* bixbyite indium oxide (Ia-3), native O interstitial, charge +1, spin 1/2, about C1 symmetry: DD-PBE0 on HSE06 geometries spin population summed over all In atoms -0.01 electrons, spin population summed over all O atoms 1.00 electrons